First-principles data

Calculations on cleavage of bromine from surface-bound SiBrI<sub>2</sub>, with SiI<sub>2</sub> and Br both staying adsorbed, on TaSi<sub>2</sub>(10-12) terminated by silicon with harmonic transition-state theory on r2SCAN+rVV10//rev-vdW-DF2 (remark: the same calculation in rev-vdW-DF2 missed its lab check on barriers) yield a log10 of the forward rate constant in s⁻¹ (200 °C) of 9.4, a log10 of the forward rate constant in s⁻¹ (300 °C) of 10.0, a log10 of the forward rate constant in s⁻¹ (400 °C) of 10.3 and a log10 of the backward rate constant in s⁻¹ (300 °C, per site at unit coverages) of 6.4.
Calculations on a single Si adatom on the Hf/Si-terminated surface of the CuAl<sub>2</sub>-type Hf<sub>2</sub>Si(211) slab (bulk-terminated, minimum-surface-energy termination) with RPBE (remark: not checked against measurements; this ideal face wouldn't be stable in equilibrium) yield an effective formation energy (against the bulk, stoichiometric crystal at 300 °C) of -0.05 eV.
Calculations on SiO2 (space group P3121) (α-quartz structure, in biaxial tension in (10-10), equal strains in the plane, free along its normal) with r2SCAN meta-GGA (remark: on a k-mesh that may miss the band edges) yield a calculated band gap (at 12% biaxial strain) of 4.99 eV, a calculated band gap (at 14% biaxial strain) of 4.55 eV, a calculated band gap (at 16% biaxial strain) of 4.08 eV, a calculated band gap (at 18% biaxial strain) of 3.60 eV, a calculated band gap (at 20% biaxial strain) of 3.11 eV and a calculated band gap (at 22% biaxial strain) of 2.64 eV.
With r2SCAN meta-GGA, we obtain for a Zn atom (bonded to 4 O; to 5 O without the defect; 2.70 Å from the defect) at an O vacancy holding one H (charge -1; as H on metal; the missing O was bonded to 4 Zn; nearest metals Zn at 1.7 Å, Zn at 2.1 Å, Zn at 2.2 Å, Zn at 2.7 Å and Ga at 3.1 Å) in amorphous Ga-Zn oxide (Ga:Zn = 1:5) (remark: such values missed their lab check; a learned potential made the glass; it may ionize in a larger cell; metals trap two of the electrons, and in HSE06 such forms are almost never as stable as charge +1) a quadrupole coupling C_Q of ⁶⁷Zn of 22.8 MHz and a field-gradient asymmetry η of 0.81.
Calculations on the gas-phase reaction AsH2(OH) → AsH + H2O with ωB97M-V//PBE0-D3(BJ) (remark: not checked against measurements) yield a reaction enthalpy at 298 K of 117.8 kJ/mol, a Gibbs energy of reaction at 298 K and 1 bar of 78 kJ/mol, a Gibbs energy of reaction at 500 K and 1 bar of 51 kJ/mol and a Gibbs energy of reaction at 700 K and 1 bar of 24 kJ/mol.
Calculations on the gas-phase reaction WCl5(NCO) → WCl5 + NCO with CCSD(T)//PBE0-D3(BJ) (remark: not checked against measurements; spin-orbit coupling is treated only roughly) yield a bond dissociation enthalpy at 298 K of 241.4 kJ/mol.
With r2SCAN-D4//ωB97X-D3(BJ), we obtain for an intermediate of the gas-phase ligand exchange Ni(CH2CHCH2)2 + AlCl3 → Ni(CH2CHCH2)Cl + Al(CH2CHCH2)Cl2 (singlet, with both the old and the new bonds) (remark: not checked against measurements) an enthalpy at 298 K relative to the separated reactants of -103.6 kJ/mol.
Calculations on Si–C scission (cluster: Si(CH<sub>3</sub>)<sub>2</sub>(OH)-CH<sub>3</sub>, model for: low-k OSG, etchant: HF, solvent: water) (extra explicit H2O: 3, etchant: 1 mol/L, mechanism: dissociative) with ωB97M-V/C-PCM//B3LYP-D4 (remark: this method missed its lab check; the change with temperature is unreliable) yield a log10 of the Eyring rate per bond in s⁻¹ (80 °C, 1 mol/L of etchant) of -13.1.
With ωB97M-V/SMD//B3LYP-D4 with no outer waters, we obtain for the aqueous conversion of [AsO2(HO2)2(OH)]²⁻ (trigonal bipyramidal, singlet, ligand bound by 2 O, protonated at O ×2) to [AsO(HO2)2(OH)3]²⁻ (octahedral, singlet, ligand bound by 2 O, protonated at O ×2) (balanced by liquid water; ligand, in any protonation state: peroxide) (remark: not checked against measurements) a standard Gibbs energy change at 25 °C of 23.2 kJ/mol.
With DFT (PBEsol), we obtain for the Σ7 (321)[-111] symmetric tilt grain boundary in bcc W (pulled along its normal at 0 K with the lateral lattice held, 60-site bicrystal 5.5 Å across at its narrowest with boundaries 13 Å apart, 520 eV cutoff, strain counted from the clean bicrystal's length, tension positive) (remark: not fully relaxed) a normal stress (at 12% strain) of 16.9 GPa.
Calculations on F on As's site in zinc-blende InAs (space group F-43m) (charge +2, F relaxed off the site) with r2SCAN meta-GGA (remark: the host's gap nearly or wholly closes in this functional; rough, as a distortion around the defect is nearly unstable) yield a stretching force constant between F and In (the 2 nearest In among the neighbors of F and of its starting site) of 2.8 eV/Å² and a stretching force constant between F and In (the 3rd to 4th nearest In among the neighbors of F and of its starting site) of -0.4 eV/Å².
With r2SCAN+rVV10 on rescaled rev-vdW-DF2 geometries, we obtain for interstitial H in the subsurface of Al/Sc-terminated Al<sub>3</sub>Sc(111) (9 H* per cell, areal density 10.3 nm⁻², weakest-binding one moved to its minimum-energy site 2.15–4.3 Å under the surface, other H* staying adsorbed) (remark: the same calculation in rev-vdW-DF2 missed its lab check on pure metals) an energy relative to H on the surface of 0.76 eV.
With optB86b-vdW, we obtain for a bilayer of α-In2Se3 (fourfold side up) on α-In2Se3 (fourfold side down) sliding from AbBcA BcAaB to AbBcA CaBbC stacking (atomic planes listed from the bottom, A/B/C for anions and a/b/c for cations) (remark: not checked against measurements; sensitive to the choice of valence shells) an interlayer binding energy (in AbBcA BcAaB stacking) of 20.79 meV/Å² and a peak interlayer shear stress (out of AbBcA BcAaB stacking) of 454 MPa.
With DFT (PBEsol), we obtain for RP-phase Sr<sub>2</sub>TiO<sub>4</sub> with 1 Ba_Sr per 4 f.u. (stress-free, space group P4mm, the ideal Ruddlesden-Popper cell's axes a ≤ b, single domain at 0 K and fixed strain) (remark: the same calculation in r2SCAN+rVV10 missed its lab check; the cell is polar, so this may be a frozen ferroelectric's response) a mean static permittivity of 82.6, a static permittivity along a of 114, a static permittivity along b of 114 and a static permittivity along c of 20.7.
Calculations on an O atom (neighbours Zn at 1.87 Å (which has 4 O), Zn at 1.99 Å (4 O), In at 2.03 Å (4 O)) in amorphous In-Ga-Zn oxide (In:Ga:Zn = 4:2:3) (defect-free, quenched sample 3, 1 eV broadening, energy scale calibrated to ZnO's measured peak) with r2SCAN with a full core hole (remark: not checked against measurements; a learned potential made the glass) yield a peak cross-section of the O K-edge absorption (1st of 3 peaks) of 0.87 Mb, a peak cross-section of the O K-edge absorption (2nd of 3 peaks) of 0.72 Mb and a peak cross-section of the O K-edge absorption (3rd of 3 peaks) of 0.42 Mb.
Calculations on Cu<sub>i</sub> in ordered PbZr<sub>0.5</sub>Ti<sub>0.5</sub>O<sub>3</sub> (space group R3m, #160) with r2SCAN with HSE06 band edges (remark: a lower state may be missing; a charge may not be stable; a further charge may be stable) yield a lowest stable charge of -1 e.